Computed values

At the DFT-r2SCAN level, Mo2(SO4)3 (R-3) shows a cell volume per atom of 14 Å^3/atom.
According to HSE06 with spin-orbit coupling, Li2ZnSnS4 (Pc) has an offset of the lowest direct bandgap above the fundamental bandgap (HSE06 hybrid functional with spin–orbit interaction) of 0.00 eV and a SOC-induced band gap narrowing (HSE06) of 0.02 eV.
At the r2SCAN+rVV10 level, CsPdBr3 (P6_3/mmc) shows a ρ of 5.19 g cm⁻³, an energy relative to competing phases of 37 meV/atom and a cohesive energy E_c of 3.01 eV atom⁻¹.
According to r2SCAN+rVV10, KYThTe4 (P2_1/m) has a ρ of 5.56 g cm⁻³, an energy relative to competing phases of 46 meV/atom and a cohesive energy E_c of 4.61 eV atom⁻¹.